{"compound": "Ga₅Bi₂", "space_group": "R3̄m, no. 166", "system": "start: r²SCAN", "method": "G₀W₀@r²SCAN", "G0W0 electron lifetime at 2 eV [fs]": 9.5, "electron λ_inel (2 eV, G₀W₀) [nm]": 9.8, "τ_h at 2 eV (G₀W₀) [fs]": 8.0, "inelastic scattering length of holes at 2 eV in the G0W0 approximation [nm]": 7.8, "electron λ_inel (5 eV, G₀W₀) [nm]": 1.9}
{"compound": "AlB2", "space_group": "R-3m", "method": "G₀W₀@r²SCAN", "G0W0 electron lifetime at 2 eV [fs]": 8.9, "electron λ_inel (2 eV, G₀W₀) [nm]": 7.3, "electron λ_inel (5 eV, G₀W₀) [nm]": 3.4, "τ_h at 2 eV (G₀W₀) [fs]": 5.5, "inelastic scattering length of holes at 2 eV in the G0W0 approximation [nm]": 4.7}
{"compound": "rock-salt ThN", "method": "G₀W₀@r²SCAN", "G0W0 electron lifetime at 2 eV [fs]": 8.9, "electron λ_inel (2 eV, G₀W₀) [nm]": 3.8, "electron λ_inel (5 eV, G₀W₀) [nm]": 0.5, "τ_h at 2 eV (G₀W₀) [fs]": 13.5, "inelastic scattering length of holes at 2 eV in the G0W0 approximation [nm]": 7.1}
{"compound": "InTiS₂", "space_group": "P6₃/mmc, no. 194", "system": "start: r²SCAN", "method": "G₀W₀@r²SCAN", "G0W0 electron lifetime at 2 eV [fs]": 2.2, "electron λ_inel (2 eV, G₀W₀) [nm]": 0.7, "τ_h at 2 eV (G₀W₀) [fs]": 10.7, "inelastic scattering length of holes at 2 eV in the G0W0 approximation [nm]": 5.5, "electron λ_inel (5 eV, G₀W₀) [nm]": 0.9}
{"compound": "Ca₂In", "space_group": "Pnma, no. 62", "method": "G₀W₀@r²SCAN", "G0W0 electron lifetime at 2 eV [fs]": 5.4, "electron λ_inel (2 eV, G₀W₀) [nm]": 1.0, "electron λ_inel (5 eV, G₀W₀) [nm]": 0.2, "τ_h at 2 eV (G₀W₀) [fs]": 1.5, "inelastic scattering length of holes at 2 eV in the G0W0 approximation [nm]": 0.6}
{"compound": "PtGe₂", "space_group": "Pnnm, no. 58", "method": "G₀W₀@r²SCAN", "G0W0 electron lifetime at 2 eV [fs]": 10.6, "electron λ_inel (2 eV, G₀W₀) [nm]": 8.5, "electron λ_inel (5 eV, G₀W₀) [nm]": 2.6, "τ_h at 2 eV (G₀W₀) [fs]": 6.0, "inelastic scattering length of holes at 2 eV in the G0W0 approximation [nm]": 2.9}
{"compound": "InBi", "space_group": "P4/nmm, no. 129", "system": "start: r²SCAN", "method": "G₀W₀@r²SCAN", "G0W0 electron lifetime at 2 eV [fs]": 18.0, "electron λ_inel (2 eV, G₀W₀) [nm]": 18.2, "τ_h at 2 eV (G₀W₀) [fs]": 6.3, "inelastic scattering length of holes at 2 eV in the G0W0 approximation [nm]": 5.4, "electron λ_inel (5 eV, G₀W₀) [nm]": 2.5}
{"compound": "Ag₃Sn", "space_group": "P6₃/mmc, no. 194", "method": "G₀W₀@r²SCAN", "G0W0 electron lifetime at 2 eV [fs]": 17.5, "electron λ_inel (2 eV, G₀W₀) [nm]": 17.9, "electron λ_inel (5 eV, G₀W₀) [nm]": 3.7, "τ_h at 2 eV (G₀W₀) [fs]": 10.2, "inelastic scattering length of holes at 2 eV in the G0W0 approximation [nm]": 7.8}
{"compound": "Te₃Se₄", "space_group": "C2/c, no. 15", "system": "start: r²SCAN", "method": "G₀W₀@r²SCAN", "G0W0 electron lifetime at 2 eV [fs]": 6.5, "electron λ_inel (2 eV, G₀W₀) [nm]": 2.2, "τ_h at 2 eV (G₀W₀) [fs]": 3.8, "inelastic scattering length of holes at 2 eV in the G0W0 approximation [nm]": 1.2, "electron λ_inel (5 eV, G₀W₀) [nm]": 2.3}
{"compound": "CdIn", "space_group": "P6₃/mmc, no. 194", "method": "G₀W₀@r²SCAN", "G0W0 electron lifetime at 2 eV [fs]": 9.5, "electron λ_inel (2 eV, G₀W₀) [nm]": 13.6, "electron λ_inel (5 eV, G₀W₀) [nm]": 2.8, "τ_h at 2 eV (G₀W₀) [fs]": 6.9, "inelastic scattering length of holes at 2 eV in the G0W0 approximation [nm]": 7.5}
{"compound": "BiSnSe2", "space_group": "P4/mmm", "method": "G₀W₀@r²SCAN", "G0W0 electron lifetime at 2 eV [fs]": 5.0, "electron λ_inel (2 eV, G₀W₀) [nm]": 6.5, "electron λ_inel (5 eV, G₀W₀) [nm]": 1.8, "τ_h at 2 eV (G₀W₀) [fs]": 15.4, "inelastic scattering length of holes at 2 eV in the G0W0 approximation [nm]": 10.6}
{"compound": "TlIn₄", "space_group": "I4/m, no. 87", "system": "start: r²SCAN", "method": "G₀W₀@r²SCAN", "G0W0 electron lifetime at 2 eV [fs]": 10.8, "electron λ_inel (2 eV, G₀W₀) [nm]": 15.4, "τ_h at 2 eV (G₀W₀) [fs]": 9.4, "inelastic scattering length of holes at 2 eV in the G0W0 approximation [nm]": 9.3, "electron λ_inel (5 eV, G₀W₀) [nm]": 3.4}
{"compound": "SrCa₂", "space_group": "Immm, no. 71", "system": "start: r²SCAN", "method": "G₀W₀@r²SCAN", "G0W0 electron lifetime at 2 eV [fs]": 2.7, "electron λ_inel (2 eV, G₀W₀) [nm]": 1.1, "τ_h at 2 eV (G₀W₀) [fs]": 1.5, "inelastic scattering length of holes at 2 eV in the G0W0 approximation [nm]": 1.1, "electron λ_inel (5 eV, G₀W₀) [nm]": 0.2}
{"compound": "Ca₂Y", "space_group": "I4/mmm, no. 139", "system": "start: r²SCAN", "method": "G₀W₀@r²SCAN", "G0W0 electron lifetime at 2 eV [fs]": 2.6, "electron λ_inel (2 eV, G₀W₀) [nm]": 0.8, "τ_h at 2 eV (G₀W₀) [fs]": 1.3, "inelastic scattering length of holes at 2 eV in the G0W0 approximation [nm]": 0.9, "electron λ_inel (5 eV, G₀W₀) [nm]": 0.3}
{"compound": "ScB3", "space_group": "P6/mmm", "method": "G₀W₀@r²SCAN", "G0W0 electron lifetime at 2 eV [fs]": 5.0, "electron λ_inel (2 eV, G₀W₀) [nm]": 2.5, "electron λ_inel (5 eV, G₀W₀) [nm]": 0.4, "τ_h at 2 eV (G₀W₀) [fs]": 2.7, "inelastic scattering length of holes at 2 eV in the G0W0 approximation [nm]": 1.4}
{"compound": "IrSi₂", "space_group": "Cmce, no. 64", "system": "start: r²SCAN", "method": "G₀W₀@r²SCAN", "G0W0 electron lifetime at 2 eV [fs]": 13.9, "electron λ_inel (2 eV, G₀W₀) [nm]": 7.3, "τ_h at 2 eV (G₀W₀) [fs]": 9.1, "inelastic scattering length of holes at 2 eV in the G0W0 approximation [nm]": 3.8, "electron λ_inel (5 eV, G₀W₀) [nm]": 1.9}